Within revTPSS, Fe_Cr in CrRu₂Sn (space group R3̄m) (1 of 8 replaced) (remark: doubtful: the average over energy may be far from the value at the Fermi level itself, and can even change the other way) is found to have an electronic density of states near the Fermi level (within about 0.4 eV) of 0.332 states/eV per atom. A neutral O vacancy (next to 2 Hf) in Ba3Hf2VO9 (space group P-3m1) (30-atom cell) was studied in SOGGA (remark: doubtful), where its electronic density of states near the Fermi level (within about 0.4 eV) equals 0.285 states/eV per atom.